Ba₃MgGe₂ in Ibam by r2SCAN => average vibrational frequency of the barium atoms 73 cm⁻¹, average vibrational frequency of the magnesium atoms 186 cm⁻¹, average vibrational frequency of the germanium atoms 112 cm⁻¹
alpha-platinum(IV) oxide in P3̄m1 by r²SCAN+rVV10 => average vibrational frequency of the platinum atoms 205 cm⁻¹, average vibrational frequency of the oxygen atoms 542 cm⁻¹
BaNbF₇ in P2₁/m by r2SCAN => average vibrational frequency of the barium atoms 99 cm⁻¹, average vibrational frequency of the niobium atoms 292 cm⁻¹, average vibrational frequency of the fluorine atoms 303 cm⁻¹
Na₂Tl₂B₁₀O₁₇ in C2/c by r2SCAN => average vibrational frequency of the sodium atoms 179 cm⁻¹, average vibrational frequency of the thallium atoms 39 cm⁻¹, average vibrational frequency of the boron atoms 899 cm⁻¹, average vibrational frequency of the oxygen atoms 571 cm⁻¹
LiSiON in Pca21 by r2SCAN => average vibrational frequency of the lithium atoms 408 cm⁻¹, average vibrational frequency of the silicon atoms 554 cm⁻¹, average vibrational frequency of the oxygen atoms 480 cm⁻¹, average vibrational frequency of the nitrogen atoms 683 cm⁻¹
Cu₂CdSnTeSe₃ in Cm by r²SCAN+rVV10 => mean phonon frequency 130 cm⁻¹, Debye temperature from the first moment of the phonon density of states 248 K, largest gap in the vibrational density of states (VDOS) 8 cm⁻¹, zero-point vibrational energy 24.1 meV per atom, specific heat at constant volume at 298 K 0.265 J g⁻¹ K⁻¹
Ca₅V₃O₁₃ in P6₃/m by r2SCAN => average vibrational frequency of the calcium atoms 203 cm⁻¹, average vibrational frequency of the vanadium atoms 428 cm⁻¹, average vibrational frequency of the oxygen atoms 410 cm⁻¹
Tl2Pt(CN)4 in P21/c by r2SCAN => average vibrational frequency of the thallium atoms 44 cm⁻¹, average vibrational frequency of the platinum atoms 122 cm⁻¹, average vibrational frequency of the carbon atoms 725 cm⁻¹, average vibrational frequency of the nitrogen atoms 507 cm⁻¹
Li₂BeCl₄ in Pnma by r2SCAN => average vibrational frequency of the lithium atoms 230 cm⁻¹, average vibrational frequency of the beryllium atoms 496 cm⁻¹, average vibrational frequency of the chlorine atoms 171 cm⁻¹
Rb₂MgH₄ in Pnma by r2SCAN => average vibrational frequency of the rubidium atoms 62 cm⁻¹, average vibrational frequency of the magnesium atoms 214 cm⁻¹, average vibrational frequency of the hydrogen atoms 745 cm⁻¹
SrGeMoO₅ in C2/c by r²SCAN+U => average vibrational frequency of the strontium atoms 133 cm⁻¹, average vibrational frequency of the germanium atoms 300 cm⁻¹, average vibrational frequency of the molybdenum atoms 247 cm⁻¹, average vibrational frequency of the oxygen atoms 435 cm⁻¹
NdNiAl in P6̄2m by r2SCAN => average vibrational frequency of the neodymium atoms 100 cm⁻¹, average vibrational frequency of the nickel atoms 130 cm⁻¹, average vibrational frequency of the aluminum atoms 240 cm⁻¹
Rb₂AgBr₃ in Pnma by r²SCAN+rVV10 => average vibrational frequency of the rubidium atoms 74 cm⁻¹, average vibrational frequency of the silver atoms 70 cm⁻¹, average vibrational frequency of the bromine atoms 88 cm⁻¹
MnCr2Se4 in C2/m by r2SCAN => average vibrational frequency of the manganese atoms 135 cm⁻¹, average vibrational frequency of the chromium atoms 219 cm⁻¹, average vibrational frequency of the selenium atoms 152 cm⁻¹
CsMnGa₂(PO₄)₃·2H₂O in C2/c by r²SCAN+U => average vibrational frequency of the cesium atoms 63 cm⁻¹, average vibrational frequency of the manganese atoms 191 cm⁻¹, average vibrational frequency of the gallium atoms 246 cm⁻¹, average vibrational frequency of the hydrogen atoms 1687 cm⁻¹, average vibrational frequency of the phosphorus atoms 647 cm⁻¹, average vibrational frequency of the oxygen atoms 498 cm⁻¹
dipotassium tetrathiomolybdate (K₂MoS₄) in Pnma by r²SCAN+rVV10 => average vibrational frequency of the potassium atoms 99 cm⁻¹, average vibrational frequency of the molybdenum atoms 235 cm⁻¹, average vibrational frequency of the sulfur atoms 217 cm⁻¹